First-principles data

AM05 predicts that intermetallic HfMnGa2 (Cmmm, No. 65) (on the lattice of TiMnGa2) has a net magnetic moment of 0.51 μB/atom.
DFT (PBEsol) predicts that intermetallic FeCoMnNi (Pmmm, No. 47) (on the lattice of FeCoPdNi) (remark: doubtful) has a net magnetic moment of 1.81 μB/atom. In the lab, unstrained FeCoMnNi (fcc, Fm-3m) shows a saturation moment per atom of 0.19 μB (as-cast, not at 0 K).
DFT (PBEsol) predicts that BaSrRu2O6 (P4/mmm) (at 3 GPa) has a net magnetic moment of 0.34 μB/atom.
DFT (PBE) gives NiO (P42/mnm) a net magnetic moment of 0.92 μB/atom.
r2SCAN meta-GGA predicts that CaMn3Ge4O12 (Im-3) has a net magnetic moment of 0.25 μB/atom.
DFT (PBEsol) predicts that the hafnium molybdenum titanium oxide Hf2MoTiO8 (P-42m, No. 111) (remark: doubtful) has a net magnetic moment of 0.17 μB/atom.
DFT-LDA gives IKPTi (R3m, No. 160) a net magnetic moment of 0.25 μB/atom.
revPBE gives intermetallic Mn2PtPd (P4/mmm, No. 123) (remark: not the ground state) a net magnetic moment of 2.25 μB/atom.